First-principles data

a-HfO$_2$ (6.7 OH/nm²), tetraisopropoxohafnium adsorbed on a full inhibitor layer of acetic acid (bound by AcOH + OH* → C2H3O2* + H2O; 6.7 per nm²), 1.19 nm² cell / r²SCAN+rVV10 (remark: not checked against measurements; crowded by its periodic images; one patch of a glass that a learned potential made) / adsorption energy of the intact molecule, negative when bound -1.06 eV
amorphous Si3N4 with 4.3 NH2 and 4.3 NH per nm², carrying the product of N-H* + Ru(EtCp)(NC4H4) → N-Ru(EtCp)* + pyrrole, H2 adsorbed, 1.16 nm² cell / optB88-vdW//r²SCAN+rVV10 (remark: not checked against measurements; one patch of a glass that a learned potential made; the precursor's own reaction is doubtful; the slab has a lower form) / adsorption energy of the intact molecule, negative when bound -0.14 eV
bare Pt(111), H2O adsorbed on a full inhibitor layer of pyridine (bound by pyridine → C5H4N* + ½ H2; 4.2 per nm²), 1.67 nm² cell / optB88-vdW//r²SCAN+rVV10 (remark: r2SCAN+rVV10 missed its lab check on layers' densities and losses) / adsorption energy of the intact molecule, negative when bound -0.29 eV
OH-terminated a-WO$_3$ (4.1 OH/nm²) as a model for tungsten native oxide, H2O adsorbed on a full inhibitor layer of ethanol (bound by EtOH + OH* → C2H5O* + H2O; 3.4 per nm²), 1.46 nm² cell / ωB97M-V//r²SCAN+rVV10 (remark: r2SCAN+rVV10 missed its lab check on layers' densities and losses; one patch of a glass that a learned potential made) / adsorption energy of the intact molecule, negative when bound -0.52 eV
clean TiC (100) facet, tricarbonyl(2,3-dimethylbutadiene)ruthenium adsorbed, 1.21 nm² cell / rev-vdW-DF2//r²SCAN+rVV10 (remark: not checked against measurements) / adsorption energy of the intact molecule, negative when bound -1.79 eV
bare Mo(110) surface, MoF6 adsorbed on a full inhibitor layer of trimethoxy(propyl)silane (bound by Si(nPr)(OMe)3 → SiC5H13O2* + CH2O* + ½ H2; 2.0 per nm²), 1.54 nm² cell / optB88-vdW//r²SCAN+rVV10 (remark: not checked against measurements; it binds more strongly between the inhibitors; the adsorbed precursor is ionized, so this holds only at about one per cell) / adsorption energy of the intact molecule, negative when bound -2.03 eV
clean TiN (100) facet, Mo(CO)6 adsorbed on a full inhibitor layer of 1-octanethiol (bound by OctSH → C8H17S* + ½ H2; 5.6 per nm²), less one molecule per cell,, 1.78 nm² cell / r²SCAN+rVV10 (remark: not checked against measurements; its electronic state is in doubt; the reference layer relaxed to a lower form) / adsorption energy of the intact molecule, negative when bound -0.44 eV
H-terminated Ru(0001) with one H atom in every fcc hollow, methoxo(methyl)bis(methylcyclopentadienyl)hafnium adsorbed, 1.01 nm² cell / optB88-vdW//r²SCAN+rVV10 (remark: not checked against measurements; crowded by its periodic images) / adsorption energy of the intact molecule, negative when bound -1.00 eV
W(110), with half a layer of O in threefold hollows (2×1), MoO2Cl2 adsorbed on a full inhibitor layer of aniline (bound by aniline → C6H6N* + ½ H2; 3.5 per nm²), 1.70 nm² cell / rev-vdW-DF2//r²SCAN+rVV10 (remark: not checked against measurements) / adsorption energy of the intact molecule, negative when bound -0.33 eV
bare Cu(111) surface, trihydrido(trimethylamine)aluminium adsorbed on a full inhibitor layer of butanethiol (bound by BuSH → C4H9S* + ½ H2; 6.1 per nm²), less one molecule per cell,, 1.48 nm² cell / r²SCAN+rVV10 (remark: not checked against measurements; it binds more strongly between the inhibitors) / adsorption energy of the intact molecule, negative when bound -0.40 eV
amorphous MoO$_3$ surface bearing 4.1 OH groups per square nanometer, a model of the native oxide on Mo metal, Mo(C6H6)2 adsorbed, 1.46 nm² cell / rev-vdW-DF2//r²SCAN+rVV10 (remark: not checked against measurements; a structure isn't fully relaxed; one patch of a glass that a learned potential made) / adsorption energy of the intact molecule, negative when bound -2.05 eV
non-crystalline RuO$_2$ skin on Ru(0001) carrying 3.8 OH groups per nm² (native oxide of ruthenium, modelled), bis(ethylcyclopentadienyl)ruthenium adsorbed on a full inhibitor layer of acetic acid (bound by AcOH + OH* → C2H3O2* + H2O; 3.8 per nm²), 1.57 nm² cell / r²SCAN+rVV10 (remark: not checked against measurements; one patch of a glass that a learned potential made) / adsorption energy of the intact molecule, negative when bound -1.19 eV
AlN(0001), with NH2 on three in four of the top Al atoms and NH3 on the rest, carrying the product of N-H* + Ru(acac)3 → N-Ru(acac)2* + Hacac, H2 adsorbed, 1.00 nm² cell / optB88-vdW//r²SCAN+rVV10 (remark: not checked against measurements; the polar slab has an unscreened field; the precursor's own reaction is doubtful) / adsorption energy of the intact molecule, negative when bound -0.13 eV
bare amorphous Al$_2$O$_3$ substrate, tricarbonyl(trimethylenemethane)ruthenium adsorbed on a full inhibitor layer of aniline (bound by aniline → C6H6N* + H*; 2.7 per nm²), less one molecule per cell,, 1.11 nm² cell / ωB97M-V//r²SCAN+rVV10 (remark: not checked against measurements; one patch of a glass that a learned potential made) / adsorption energy of the intact molecule, negative when bound -1.02 eV
bare Co(0001) surface, H2O adsorbed on a full inhibitor layer of ethanol (bound by EtOH → C2H5O* + ½ H2; 5.4 per nm²), 1.47 nm² cell / RPBE//r²SCAN+rVV10 (remark: r2SCAN+rVV10 missed its lab check on layers' densities and losses; includes a rearrangement of the surface) / adsorption energy of the intact molecule, negative when bound 0.71 eV
methylated amorphous SiO2 (a model of SiOCH), with 2.8 Si-CH3 and 1.4 OH per nm², carrying the product of O-H* + Mo(cht)(CO)3 → O-Mo(CO)3(cht·H)*, H2 adsorbed, 1.45 nm² cell / HSE06-D3(BJ)//r²SCAN+rVV10 (remark: not checked against measurements; one patch of a glass that a learned potential made; the precursor's own reaction is doubtful; the slab may have a lower form) / adsorption energy of the intact molecule, negative when bound -0.09 eV